r2SCAN gives TiCrGe [I4/mmm, no. 139] a field gradient Vzz (Ti) of -1.63 ×10²¹ V/m², a field gradient's asymmetry (Ti) of 0.00, a quadrupole coupling size (Ti) of 9.74 MHz, a highest NQR line (Ti) of 2.09 MHz, a field gradient Vzz (Cr) of -1.04 ×10²¹ V/m² and a field gradient's asymmetry (Cr) of 0.13. r2SCAN predicts that YBi2RuO8 [Cmmm] has a calculated band gap with spin-orbit coupling of 0.00 eV. r2SCAN gives Nb4Ir5Ga [Pmmm, no. 47] a states at the Fermi level per eV per atom of its element (Nb 4d) of 0.92, a states at the Fermi level per eV per atom of its element (Ir 5d) of 0.40, a states at the Fermi level per eV per atom of its element (Ga 4s) of 0.023 and a states at the Fermi level per eV per atom of its element (Ga 4p) of 0.22. r2SCAN gives BaSm2CuO5 [Pnma] a bulk modulus of 126 GPa.